Calculated properties

HSE predicts that N_O-H complex near the a-Al2O3/a-InGaZnO4 interface (6.5 Å into the amorphous InGaZnO4 from interface 1) (remark: one site in one model; the passivant doesn't stay bonded at the defect; includes a wider rearrangement of the stack; not checked against measurements) has a binding energy relative to interstitial H 4.7 Å into amorphous InGaZnO4, bound positive, Fermi level at the amorphous InGaZnO4 conduction band edge of -0.03 eV.